Calculated properties

| formula | theory | remark | site-to-site jump frequency per path along the easiest direction at 25 °C [s⁻¹] | site-to-site jump frequency per path along the easiest direction at 100 °C [s⁻¹] | site-to-site jump frequency per path along the easiest direction at 250 °C [s⁻¹] | site-to-site jump frequency per path along the easiest direction at 400 °C [s⁻¹] |
|---|---|---|---|---|---|---|
| single Cu adatom on the W_0.75Ga_0.25 top layer of W(110) | transition-state theory on PBEsol with r²SCAN+rVV10's prefactor | not checked against measurements; the added element's arrangement is assumed | 430 | 35000 | 5.4e+06 | 8.8e+07 |
| single Ru adatom on Ru(0001), with a full layer of H in fcc hollows | transition-state theory on rev-vdW-DF2 with r²SCAN+rVV10's prefactor | the same calculation in r2SCAN+rVV10 missed its lab check on barriers; the adatom is metastable, as it's lower once it enters or rearranges the surface; it has partly or wholly broken a bond of the surface; functionals disagree on its spin | 31000 | 1.1e+06 | 6.9e+07 | 6.7e+08 |